When Ba2Ir2O9Sr2 in P-3m1 is calculated with MACE-MPA-0 (machine-learned potential) (remark: doubtful: the cell and its end members may not have kept one structure), the energy of mixing from Ba4Ir2O9 and Sr4Ir2O9 in the P-3m1 structure is 29.84 meV/atom.
When Ba3Ir2O9Sr in P-3m1 is calculated with r2SCAN (remark: doubtful: the cell and its end members may not have kept one structure), the energy of mixing from Ba4Ir2O9 and Sr4Ir2O9 in the P-3m1 structure is 14.76 meV/atom.